Calculated properties

## B<sub>6</sub>TeO<sub>12</sub> (10-11) surface (space group No. 148)
r2SCAN results
surface energy: 0.82 J/m2

## Ba<sub>3</sub>O (21-30) surface (space group No. 193)
r2SCAN+rVV10 results
remark: perhaps lowered by a distortion
surface energy: 0.31 J/m2

## MgNi<sub>2</sub>Sn (111) surface (space group No. 225), no spin
r2SCAN results
surface energy: 1.37 J/m2

## CuAl<sub>4</sub>BSe<sub>8</sub> (210) surface (space group No. 216)
r2SCAN results
surface energy: 0.15 J/m2

## Cs<sub>3</sub>AsTe<sub>3</sub> (110) surface (space group No. 11)
r2SCAN+rVV10 results
surface energy: 0.24 J/m2

## Rb<sub>2</sub>Ba<sub>2</sub>Mg<sub>7</sub>Ga<sub>4</sub>F<sub>24</sub> (100) surface (space group No. 227)
r2SCAN results
surface energy: 0.47 J/m2

## CoPtP<sub>4</sub> (11-1) surface (space group No. 14), no spin
r2SCAN results
surface energy: 1.43 J/m2

## (ClF<sub>2</sub>)(PF<sub>6</sub>) (space group No. 15), (010) slab
r2SCAN+rVV10 results
surface energy: 0.20 J/m2